First-principles data

When one impact of a neutral 50 eV Ar atom on Mo(110), with half a layer of O in threefold hollows (2×1) (incident along the normal, aimed at a point 0.1 Å from the highest atom, which is O, on a line that passes 0.10 Å from O 1.1 Å above the top and 1.65 Å from Mo at the top, slab at 0 K, depths below the host's highest atom, negative above it) is calculated with r2SCAN molecular dynamics (remark: one trajectory, not a mean), the rise in potential energy 0.8 fs into the simulation is -0.01 eV, the rise in potential energy 5 fs into the simulation is 0.13 eV, the rise in potential energy 9.2 fs into the simulation is 1.75 eV, the rise in potential energy 13.6 fs into the simulation is 9.69 eV, the rise in potential energy 17.7 fs into the simulation is 19.90 eV and the rise in potential energy 20 fs into the simulation is 21.37 eV.

We ran r2SCAN molecular dynamics on one impact of a neutral 50 eV Ar atom on F-passivated 2×1 Si(100) surface with each dimer atom capped by a single F (perpendicular incidence, path 1.28 Å from F lying 1.5 Å above the top and 1.26 Å from Si lying at the top itself, slab temperature 0 K, depths referenced to the highest host atom, positive downward) (remark: one trajectory, not a mean) and found that its rise in potential energy 330 fs into the simulation is 24.40 eV, its rise in potential energy 372 fs into the simulation is 23.92 eV and its rise in potential energy 540 fs into the simulation is 19.58 eV.

We ran r2SCAN molecular dynamics on one impact of a neutral 25 eV Ar atom on bare MgO(100) (incident along the normal, aimed at a point 0.1 Å from the middle of the widest gap between the top atoms, on a line that passes 1.40 Å from O at the top and 1.45 Å from Mg at the top, slab at 0 K, depths below the host's highest atom, negative above it) (remark: the total energy wasn't well conserved; one trajectory, not a mean) and found that its rise in potential energy 37.1 fs into the simulation is 11.87 eV, its rise in potential energy 80 fs into the simulation is 20.34 eV, its rise in potential energy 129.6 fs into the simulation is 9.59 eV, its rise in potential energy 149.4 fs into the simulation is 7.20 eV, its rise in potential energy 158.6 fs into the simulation is 7.07 eV and its rise in potential energy 176.8 fs into the simulation is 5.36 eV.

When the recoil ejection of HfS4 from the surface of reconstructed bare monoclinic HfO2(001) with O then replaced by S at 8.5 per nm² (17.59 eV recoil along the outward surface normal applied to HfS4 as a unit, bridging ligands included, 2 Hf-O and 7 S-Hf surface bonds, Hf 1.38 Å beneath the topmost atom, 1.06 nm² supercell, T = 0 K, single MD trajectory) is calculated with r2SCAN molecular dynamics, the rise in potential energy 16.07 fs into the simulation is 2.78 eV, the rise in potential energy 35.16 fs into the simulation is 5.48 eV, the rise in potential energy 57.25 fs into the simulation is 5.88 eV, the rise in potential energy 86.79 fs into the simulation is 8.54 eV, the rise in potential energy 119.79 fs into the simulation is 9.84 eV and the rise in potential energy 140.79 fs into the simulation is 10.95 eV.

When the recoil ejection of NH2 from the surface of AlN(0001) terminated by NH2 on 75 % and NH3 on 25 % of the top-layer Al atoms (T = 0 K, supercell area 1.00 nm², one trajectory following a 5.31 eV outward normal recoil of the whole NH2 species, with its N atom 0.57 Å deeper than the topmost atom and 1 N–Al bond to the surface) is calculated with r2SCAN molecular dynamics, the rise in potential energy 6.83 fs into the simulation is 0.99 eV, the rise in potential energy 14.23 fs into the simulation is 2.03 eV, the rise in potential energy 22.91 fs into the simulation is 2.85 eV, the rise in potential energy 33.41 fs into the simulation is 3.52 eV, the rise in potential energy 45.41 fs into the simulation is 3.87 eV and the rise in potential energy 60.41 fs into the simulation is 4.14 eV.

We ran r2SCAN molecular dynamics on the recoil ejection of W from the surface of tungsten (110) (clean starting surface, added hydrogen coverage 3.5 nm⁻²) (kick along the outward normal to W, 10 W-W and 1 W-H bonds to the surface, 1.06 Å below the highest atom, 0.85 nm² cell at 0 K, one trajectory at 11.21 eV recoil) and found that its rise in potential energy 16.19 fs into the simulation is 1.20 eV, its rise in potential energy 31.59 fs into the simulation is 2.70 eV, its rise in potential energy 49.19 fs into the simulation is 4.37 eV, its rise in potential energy 68.99 fs into the simulation is 6.14 eV, its rise in potential energy 94.83 fs into the simulation is 7.78 eV and its rise in potential energy 124.83 fs into the simulation is 9.00 eV.

When one impact of a neutral 50 eV Ar atom on WSe2 in the monolayer limit (incidence angle 0°, b = 1.12 Å from the topmost Se and b = 1.16 Å from W 1.7 Å below the top, T_slab = 0 K, depth below the uppermost host atom, negative above) is calculated with r2SCAN molecular dynamics (remark: one trajectory, not a mean), the rise in potential energy 344.2 fs into the simulation is 29.87 eV and the rise in potential energy 512.2 fs into the simulation is 28.34 eV.

We ran r2SCAN molecular dynamics on the recoil ejection of Zn from the surface of wz-ZnO(10-10) (bare, then O exchanged for 2 Cl, 1.5/nm²) (Zn given 13.85 eV along the outward surface normal, 2 Zn-O and 2 Zn-Cl bonds to the rest of the surface, Δz = 2.85 Å below the highest atom, 1.34 nm² cell, 0 K, single run) and found that its rise in potential energy 67.82 fs into the simulation is 5.41 eV, its rise in potential energy 81.35 fs into the simulation is 6.44 eV, its rise in potential energy 93.7 fs into the simulation is 7.59 eV, its rise in potential energy 110.21 fs into the simulation is 8.48 eV, its rise in potential energy 128.18 fs into the simulation is 8.87 eV and its rise in potential energy 147.98 fs into the simulation is 8.44 eV.

When the recoil ejection of SiCl from the surface of Si0.5Ge0.5(100)-(2×1) with one H on each dimer atom, then H replaced by Cl at 3.3 per nm² (E_kick = 9.558 eV away from the surface along its normal, on SiCl as a whole, single run, 2 Si-Si and 1 Si-Ge anchoring bonds, Si 2.00 Å below the topmost atom, 1.22 nm² cell, 0 K) is calculated with r2SCAN molecular dynamics, the rise in potential energy 9.69 fs into the simulation is 0.90 eV, the rise in potential energy 20.1 fs into the simulation is 2.60 eV, the rise in potential energy 33.47 fs into the simulation is 4.53 eV, the rise in potential energy 48.68 fs into the simulation is 5.78 eV, the rise in potential energy 64.08 fs into the simulation is 6.34 eV and the rise in potential energy 86.08 fs into the simulation is 6.39 eV.

When one impact of a neutral 25 eV Ar atom on β-Si3N4(0001) (6.0 NH2/nm², 6.0 NH/nm²) after adding 5.3 HCl/nm² (normal impact, aimed 0.1 Å from the top Si atom, perpendicular distances of the path 1.22 Å to H 4.1 Å above the top and 0.33 Å to H 3.1 Å above the top, slab temperature 0 K, depth zero at the host's highest atom, positive into the slab, negative above) is calculated with r2SCAN molecular dynamics (remark: the total energy wasn't well conserved; one trajectory, not a mean), the rise in potential energy 312.3 fs into the simulation is 9.11 eV and the rise in potential energy 352.5 fs into the simulation is 11.09 eV.

We ran r2SCAN molecular dynamics on the recoil ejection of O from the surface of fluorinated α-Al2O3(0001), with 15.3 bridging F per nm² (kick 25° from the outward normal at a random open azimuth to the O atom, which has 4 O-Al bonds to the surface and lies 2.07 Å below the highest atom, 1.37 nm² cell at 0 K, one trajectory after a recoil of 20.51 eV) and found that its rise in potential energy 4.08 fs into the simulation is 2.59 eV, its rise in potential energy 8.01 fs into the simulation is 7.79 eV, its rise in potential energy 14.11 fs into the simulation is 11.65 eV, its rise in potential energy 23.73 fs into the simulation is 12.83 eV, its rise in potential energy 37.56 fs into the simulation is 16.10 eV and its rise in potential energy 51.92 fs into the simulation is 16.03 eV.

We ran r2SCAN molecular dynamics on one impact of a neutral 25 eV Ar atom on clean amorphous InGaZnO4 surface (impinging along the normal, 0.1 Å off the middle of the widest gap between top atoms, lateral distances 1.13 Å to O sitting 1.8 Å below the top and 1.83 Å to Zn sitting 2.4 Å below the top, 0 K slab, depths referenced to the host's top atom (positive below, negative above)) (remark: the total energy wasn't well conserved; one trajectory, not a mean; a learned potential made the glass) and found that its rise in potential energy 393.3 fs into the simulation is 9.84 eV and its rise in potential energy 435.3 fs into the simulation is 9.57 eV.

We ran r2SCAN molecular dynamics on one impact of a neutral 50 eV Ar atom on rearranged form of amorphous SiO2 with F (incident along the normal, aimed at a point 0.1 Å from the middle of the widest gap between the top atoms, on a line that passes 1.84 Å from F 0.5 Å below the top and 1.56 Å from O 1.2 Å below the top, slab at 0 K, depths below the host's highest atom, negative above it) (remark: the total energy wasn't well conserved; one trajectory, not a mean; a learned potential made the glass) and found that its rise in potential energy 539.3 fs into the simulation is 13.09 eV.

We ran r2SCAN molecular dynamics on the recoil ejection of N from the surface of initially bare Cu(111), then modified (added N: 9.1 per nm²) (kick along the outward normal to the N atom, which has 3 N-Cu bonds to the surface and is outermost, 0.66 nm² cell at 0 K, one trajectory after a recoil of 5.748 eV) and found that its rise in potential energy 6.23 fs into the simulation is 1.21 eV, its rise in potential energy 13.92 fs into the simulation is 3.11 eV, its rise in potential energy 24.81 fs into the simulation is 4.38 eV, its rise in potential energy 37.88 fs into the simulation is 4.91 eV, its rise in potential energy 60.34 fs into the simulation is 5.14 eV and its rise in potential energy 88.41 fs into the simulation is 5.08 eV.

When one impact of a neutral 25 eV O atom on bare TiN(100) surface (θ = 0°, aim point 0.1 Å from the topmost Ti, impact parameter 0.10 Å to an Ti at depth 0.2 Å and 0.10 Å to an N at depth 2.2 Å, T = 0 K, depth positive below the host's top atom, negative above) is calculated with r2SCAN molecular dynamics (remark: the pseudopotentials make the closest collision's repulsion too high; one trajectory, not a mean), the rise in potential energy 0.5 fs into the simulation is -0.34 eV, the rise in potential energy 4.1 fs into the simulation is -1.48 eV, the rise in potential energy 7.6 fs into the simulation is -3.65 eV, the rise in potential energy 11 fs into the simulation is 2.47 eV, the rise in potential energy 13 fs into the simulation is 20.13 eV and the rise in potential energy 18.4 fs into the simulation is -1.72 eV.

We ran r2SCAN molecular dynamics on the recoil ejection of F from the surface of initially bare cubic TaN(100), then modified (N replaced by 3 F: 1.3 per nm²) (one trajectory with 6.3 eV imparted along the outward normal to the topmost atom, F, held to the surface by 1 F-Ta bond, 0.77 nm² surface cell at 0 K) (remark: the fragment may still share charge with the slab where its flight was stopped) and found that its rise in potential energy 7.01 fs into the simulation is 1.37 eV, its rise in potential energy 15.27 fs into the simulation is 2.90 eV, its rise in potential energy 23.46 fs into the simulation is 3.78 eV, its rise in potential energy 34.96 fs into the simulation is 4.37 eV and its rise in potential energy 47.8 fs into the simulation is 4.65 eV.

When the recoil ejection of N from the surface of GaN(0001), with H on three in four of the top Ga atoms (11.93 eV N recoil perpendicular to and away from the surface, site 2.31 Å below the outermost atom, 4 N–Ga surface bonds, cell area 1.05 nm², 0 K, one run) is calculated with r2SCAN molecular dynamics, the rise in potential energy 4.29 fs into the simulation is 1.35 eV, the rise in potential energy 8.95 fs into the simulation is 3.11 eV, the rise in potential energy 13.29 fs into the simulation is 4.60 eV, the rise in potential energy 20.12 fs into the simulation is 6.77 eV, the rise in potential energy 27.63 fs into the simulation is 8.75 eV and the rise in potential energy 37.94 fs into the simulation is 8.96 eV.

We ran r2SCAN molecular dynamics on the recoil ejection of O from the surface of bare bixbyite Y2O3(111) (outermost O atom with 3 O-Y bonds to the surface, 10.19 eV recoil along the outward surface normal, 1.94 nm² cell, 0 K, single trajectory) and found that its rise in potential energy 55.73 fs into the simulation is 8.49 eV and its rise in potential energy 69.08 fs into the simulation is 8.59 eV.

We ran r2SCAN molecular dynamics on the recoil ejection of Br from the surface of bare buckled-dimer Ge(100)-p(2×2) + Br (1.6 nm⁻²) (one trajectory with 3.845 eV imparted along the outward normal to the topmost atom, Br, held to the surface by 1 Br-Ge bond, 1.28 nm² surface cell at 0 K) and found that its rise in potential energy 17.36 fs into the simulation is 0.66 eV, its rise in potential energy 38.43 fs into the simulation is 1.54 eV, its rise in potential energy 64.27 fs into the simulation is 2.26 eV, its rise in potential energy 91.04 fs into the simulation is 2.76 eV and its rise in potential energy 133.04 fs into the simulation is 3.04 eV.